Ir5Ni3 (space group No. 119), (001) in-plane biaxial strain of -0.8% by DFT-r2SCAN → relative change in the (001) interplanar spacing 0.840 %
Fe5Ga2Si (space group No. 139), (001) in-plane biaxial strain of -1.5% by DFT-PBEsol → relative change in the (001) interplanar spacing 1.710 %
ordered Hf0.75Zr0.25O2 (space group No. 115), (001) in-plane biaxial strain of -1% by DFT-r2SCAN → relative change in the (001) interplanar spacing 0.463 %
IrCuZnGa (space group I-4m2), -1.2% biaxial strain in the (001) plane by DFT-r2SCAN → relative change in the (001) interplanar spacing 1.699 %
La4PSe3 (space group I4/mmm), +1.5% biaxial strain in the (001) plane by DFT-r2SCAN → relative change in the (001) interplanar spacing -0.369 %
AgCuZnGeTe4 (space group No. 82), (001) in-plane biaxial strain of +1% by DFT-r2SCAN → relative change in the (001) interplanar spacing -1.257 %
Rb2GeBr2I2 (space group No. 139), (001) in-plane biaxial strain of +2% by DFT-HSE06 → relative change in the (001) interplanar spacing -1.024 %
tetragonal CaTiO3 (space group I4/mcm), -4.5% biaxial strain in the (001) plane by DFT-r2SCAN → relative change in the (001) interplanar spacing 3.215 %
VW4Ge3 (space group No. 140), (001) in-plane biaxial strain of -0.75% by DFT-r2SCAN → relative change in the (001) interplanar spacing 0.591 %
USbBi (space group P4/nmm), +3.6% biaxial strain in the (001) plane by DFT-PBEsol → relative change in the (001) interplanar spacing -1.870 %
Rh6CoNiAl8 (space group I4/mmm), +1.5% biaxial strain in the (001) plane by DFT-r2SCAN → relative change in the (001) interplanar spacing -1.079 %
Sc5Pt4Li (space group P4/mmm), -2.4% biaxial strain in the (001) plane by DFT-r2SCAN → relative change in the (001) interplanar spacing 4.142 %